DFT results

Q: What does r2SCAN+rVV10 give for a top Sn atom (originally bonded to 6 F) carrying 3 Me2amd (the surface has 3 F fewer; Me2amd = N,N'-dimethylacetamidinate) on SnF4(001) (1.65 nm² cell) (remark: a state may be metastable)?
A: The q_Bader(Sn) is 2.35 e, the total Bader charge on the ligands is -1.03 e, the displacement of the Sn atom away from the surface is 2.75 angstrom, the shortest surface bond of the Sn atom is 2.18 angstrom and the remaining surface coordination of the Sn atom, ligands excluded is 1.